* Ge₂SeTe, Br atom occupying a Se lattice site (Br_Se) in a sheet, +0.75% in-plane biaxial strain, 11.1% Br doping: HSE (remark: doubtful) WF 3.4 eV
* rhombohedral Sc₂SiSe (R3̄m, #166), (112̄0) face, 7.6 Å thick film: LDA density of electronic states g(E) within roughly 0.2 eV on either side of the Fermi level 0.449 states/eV per atom
* triclinic AlSeO₄F (P1̄, #2), neutral Al-on-Se antisite defect (Al_Se), 28-atom cell, μi = μi(pure element): MACE-MPA-0+D3(BJ) (machine-learned potential) (remark: doubtful) defect formation energy -0.5 eV
* tetragonal Ta₂Mo₅ (I4/mmm, #139): r²SCAN volume per atom 16 Å³ per atom
* Cu3Al2 (R-3m), (10-11) surface, 7.0 Å film: GGA-PBEsol (remark: doubtful) density of electronic states g(E) within roughly 0.2 eV on either side of the Fermi level 0.356 states/eV per atom
* cubic BeZn₃Se₄ (P4̄3m, #215): HSE a-axis lattice constant 5.562 angstrom, D_calc 5.029 g/cm3, ⟨dNN⟩ 2.340 angstrom, mean bond length at the Se site for 4-fold coordination 2.411 angstrom
* orthorhombic LaRhIn₂ (Cmcm, #63): BEEF-vdW density of electronic states g(E) within roughly 0.2 eV on either side of the Fermi level 0.454 states/eV per atom
* trigonal SnSi₁₅ (P3m1, #156), neutral vacancy on the Si sublattice (V_Si) (site 9 of 15), 64-site supercell: HSE density of electronic states g(E) within roughly 0.4 eV on either side of the Fermi level 0.065 states/eV per atom
* monoclinic Sb₂AsS₂ (C2/m, #12), Ru atom occupying a S lattice site (Ru_S) (3-fold site), substituted fraction x = 1/12: r2SCAN+rVV10 computed maximum bandgap in the neighbourhood of the Fermi energy 0.294 eV, computed energy separation between the highest filled and lowest empty states 0.294 eV
* orthorhombic GeS₂ (Fdd2, #43), Ti atom occupying a Ge lattice site (Ti_Ge) (site 1 of 2), substituted fraction x = 1/12: vdW-DF3-opt1 (remark: doubtful: it includes the strain energy of another functional's geometry) substitution energy -2.5 eV
* tetragonal CeSi₂ (I4₁/amd, #141): GGA-PBEsol density of electronic states g(E) within roughly 0.2 eV on either side of the Fermi level 1.588 states/eV per atom
* tetragonal V₅Al₃ (I4̄m2, #119), (100) face, 3.7 Å thick film: HSEsol density of electronic states g(E) within roughly 0.2 eV on either side of the Fermi level 0.428 states/eV per atom
* V3Ga2N (P4132): HSE formation energy -0.7 eV atom⁻¹
* rhombohedral SnGe₆ (R3̄m, #166), neutral vacancy on the Ge sublattice (V_Ge) (site 5 of 6), 42-site supercell: r²SCAN average outward displacement of the defect's nearest neighbors -0.263 angstrom, maximum host-atom displacement Δr_max 0.445 angstrom
* rhombohedral Sc₃O (R3̄c, #167): GGA-PBEsol (remark: without LO-TO splitting) highest phonon wavenumber at q = 0 (without LO–TO splitting) 370 cm⁻¹
* rhombohedral BaCuZn₂ (R3m, #160), (112̄0) face, 8.6 Å thick film: HLE17 WF 3.0 eV
* tetragonal BaAl₂S₄ (P4/nbm, #125), (100) face, 11.5 Å thick film: HSE computed band gap 4.5 eV [experiment: bulk BaAl2S4 (cubic, Pa-3): band gap 4.1 eV]
* monoclinic Cu₂HgSiTeS₃ (Cm, #8): HSE mixing enthalpy with respect to I4̄2m Cu₂HgSiTe₄ and I4̄2m Cu₂HgSiS₄ 29.77 meV atom⁻¹
* cubic TiSiO₄ (F4̄3m, #216), Al atom occupying a Si lattice site (Al_Si), substituted fraction x = 1/4: WC (remark: doubtful: it includes the strain energy of another functional's geometry) substitution energy 2.4 eV
* trigonal Zr₆SnBi₂ (P31m, #157), neutral Bi-on-Zr antisite defect (Bi_Zr) (4-fold site), 27-site supercell: GGA-PBEsol density of electronic states g(E) within roughly 0.4 eV on either side of the Fermi level 0.673 states/eV per atom
* ZnIn5Ga4 (C2/m), (100) surface, 8.4 Å film: r2SCAN+D3(BJ)-ATM (remark: doubtful) density of electronic states g(E) within roughly 0.2 eV on either side of the Fermi level 0.458 states/eV per atom
* monoclinic Li₄Ge₂S₅O (Cm, #8): HSE directionally averaged hole effective mass (harmonic mean) 0.849 m0, mixing enthalpy with respect to Imm2 Li₂GeO₃ and Imm2 Li₂GeS₃ 91.02 meV atom⁻¹
* skutterudite IrAs₃, Os atom occupying an Ir lattice site (Os_Ir), substituted fraction x = 1/8: HSE (remark: doubtful: it includes the strain energy of another functional's geometry) substitution energy 1.7 eV
* hexagonal IrCo₉ (P6̄m2, #187), Ni atom occupying a Co lattice site (Ni_Co) (site 4 of 5), x_Ni = 11.1%: GGA-PBEsol density of electronic states g(E) within roughly 0.4 eV on either side of the Fermi level 1.069 states/eV per atom, DOS spin polarization near EF -36.59 %, net spin magnetisation per cell 13.6 μB, largest local spin magnetic moment μ_spin 1.694 μB